DFT results

rev-vdW-DF2 run on monoclinic VSnSe₄ [P2/m] finished: density of states within about 0.4 eV of the Fermi level = 0.628 states/eV per atom, spin polarisation near the Fermi level = 29.59 %, largest spin moment on one atom = 0.703 μB
MS2 run on BiInSb2Te6, As substituting for Te (next to 1 In and 2 Sb) in a sheet, 1 in 12 (remark: doubtful) finished: net spin moment of the cell = 1 μB
PBEsol run on trigonal ScAu₂Zn₂Ga [P-3m1], (11-20) surface plane, 8.9 Å film finished: work function = 4.31 eV
LDA run on PdPtSb2 [P-3m1], (10-10) surface, 10.7 Å film finished: work function = 4.78 eV